DFT results

crystal & symmetry & system & functional & result \\
\hline
Co4AgAuZn2 & P21/m & 2 + 2 superlattice & DFT (LDA) & mean distance from Au to its 12 nearest neighbours 2.614 Å; mean distance from Ag to its 12 nearest neighbours 2.614 Å \\
Fe4Co2AgAu & Pmmm & 2 + 2 superlattice & DFT-PBE & mean distance from Au to its 12 nearest neighbours 2.742 Å \\
Ir$_{4}$Pd$_{3}$Au$_{3}$ & Pmmm, orthorhombic & 1 + 1 superlattice & DFT-PBEsol & mean distance from Au to its 12 nearest neighbours 2.788 Å \\
PtAg$_{2}$Au$_{2}$ & P2/c, monoclinic & 2 + 2 superlattice & DFT-PBEsol & mean distance from Au to its 12 nearest neighbours 2.853 Å; mean distance from Ag to its 12 nearest neighbours 2.848 Å \\